DFT results

## GaSnTlF6 in P3, antimony at the tin position (Sb_Sn), 1/6 substitution
HSE06 results
total spin magnetic moment of the cell: 1 μ_B
largest local magnetic moment (spin contribution): 0.234 μ_B

## W3Nb4C3N4 in P3m1, zirconium at the tungsten position (Zr_W) (site 3 of 3), doped with 16.7% zirconium
r2SCAN results
electronic density of states near the Fermi level (within about 0.4 eV): 0.239 states/eV per atom

## ZrLi2F6 in P-31m, (10-11) surface, 9.5 Å thick film
HSE06 results
mean nearest-neighbor separation: 1.921 Å
film thickness measured between the outermost atomic centers: 9.989 Å
minimum interatomic distance: 1.828 Å

## BiTl2LaSe4 in P2/m
HSE06 results
V/N: 31.3 Å³/atom

## La2Cu2O5 in Pbam, (100) surface, 8.1 Å film
HSE06 results
electronic density of states near the Fermi level (within about 0.2 eV): 0.300 states/eV per atom

## AgCs5Br4 in I4/mmm, (110) surface, 14.5 Å thick film
PBEsol+D3 results
remark: doubtful: it includes the strain energy of another functional's geometry
surface energy: 0.20 J/m²

## Zn2HgCdS4 in P-42m, aluminum at the zinc position (Al_Zn), 1/8 substitution
HSE06 results
computed max. energy gap near EF: 1.888 eV
computed energy gap between occupied and unoccupied states: 0.000 eV

## GaCoSc2 in Fm-3m, neutral cobalt vacancy (V_Co), 32-atom simulation cell
r2SCAN results
remark: not the ground state
electronic density of states near the Fermi level (within about 0.4 eV): 0.486 states/eV per atom
spin polarization P close to the Fermi level: 5.70 %
total spin magnetic moment of the cell: 7.521 μ_B
largest local magnetic moment (spin contribution): 1.722 μ_B

## Sc5GeS4 in I4/m
HSE06 results
computed energy band gap: 0.00 eV

## Zr2V3Ir in P63/mmc, neutral V-on-Ir antisite, 36-atom cell, from the pure elements
r2SCAN results
formation energy E_f: 2.76 eV

## GaPdRuHf in I-4m2, neutral gallium-on-palladium antisite (Ga_Pd), 32-atom simulation cell, with respect to the elemental phases
PET-MAD-S 1.6 (machine-learned potential) results
formation energy E_f: 1.89 eV

## PdFe7B4 in Immm, closely spaced impurity pair
r2SCAN results
shortest Pd–Pd distance: 2.578 Å

## YSc4AlN6 in Cm, Se substituting for N (next to 1 Al, 3 Sc and 2 Y), 1 in 12
HSE06 results
computed max. energy gap near EF: 1.170 eV
computed energy gap between occupied and unoccupied states: 0.000 eV

## SnTiPtSe6 in P312
r2SCAN+D3(BJ) results
remark: doubtful: two programs disagree under rev-vdW-DF2
computed energy band gap: 0.36 eV

## Mg3SrBa4Si4 in Pm
PBEsol results
formation energy: -0.37 eV per atom

## TaNbSn4 in I4/mcm, Pb substituting for Sn, 1 in 16
PBEsol+SOC results
remark: doubtful: it includes the strain energy of another functional's geometry
energy of substitution: 0.60 eV

## Y4C2Te in P2_1/m, phosphorus at the tellurium position (P_Te), 1/4 substitution
r2SCAN results
unit cell dimension a: 3.812 Å
unit-cell parameter b: 12.67 Å
c lattice constant: 6.436 Å
avg. dopant–NN distance (8 neighbors): 3.068 Å
volumetric strain based on volume per atom: -2.021 %

## AlB3PSb3 in Pm
HSE06 results
computed energy band gap: 0.00 eV

## Ni5Ta in C2/m, (100) surface, 7.6 Å thick film
r2SCAN results
E_vac − EF: 4.69 eV

## WC-type ZrSe, (11-20) surface, 21.2 Å thick film
MS-PBEl results
E_vac − E_CBM: 3.13 eV

## Al3In2P2As3 in Cm, neutral phosphorus vacancy (V_P) (next to 2 Al and 2 In), 30-atom simulation cell, with respect to the elemental phases
r2SCAN+D3(BJ) results
remark: doubtful: it includes the strain energy of another functional's geometry
formation energy E_f: 3.69 eV

## Ni2FeCa4C5 in C2/m
HSE06 results
remark: not the ground state; doubtful: the cell isn't fully relaxed
computed energy band gap: 0.00 eV

## CoAsO4 in C2/m
r2SCAN results
computed minimum vertical band gap: 1.988 eV

## CoPtNiAl3 in P4/mmm, Pd substituting for Ni, 1 in 8
r2SCAN results
energy of substitution: -0.25 eV

## Ru5TiSi4 in P4/mmm, (110) surface, 6.2 Å thick film
PBEsol results
electronic density of states near the Fermi level (within about 0.2 eV): 0.618 states/eV per atom

## AuScBaSe3 in P2_1/m
LDA results
computed energy gap between occupied and unoccupied states: 0.066 eV

## SrPdF6 in R-3
HSE06 results
computed max. energy gap near EF: 4.570 eV
computed energy gap between occupied and unoccupied states: 4.570 eV

## InHf2B2 in Cmmm, (110) surface, 6.1 Å thick film
r2SCAN results
surface energy: 2.30 J/m²

## AgSe2NbO7 in Cmcm, Sb substituting for Se, 1 in 8
optB88-vdW results
total spin magnetic moment of the cell: 1 μ_B
largest local magnetic moment (spin contribution): 0.231 μ_B

## Al8Fe4Lu in I4/mmm, neutral aluminum-on-iron antisite (Al_Fe), 26-atom simulation cell
PBEsol results
electronic density of states near the Fermi level (within about 0.4 eV): 0.533 states/eV per atom
spin polarization P close to the Fermi level: -16.91 %
total spin magnetic moment of the cell: 7.388 μ_B
largest local magnetic moment (spin contribution): 1.389 μ_B

## InSc2N3 in P2/m, mercury at the indium position (Hg_In), 1/4 substitution
LDA results
computed max. energy gap near EF: 0.305 eV
computed energy gap between occupied and unoccupied states: 0.000 eV

## Pd2LaMg10 in P-1, neutral palladium vacancy (V_Pd), 26-atom simulation cell, with respect to the elemental phases
HSE06 results
remark: doubtful: it includes the strain energy of another functional's geometry
formation energy E_f: 2.72 eV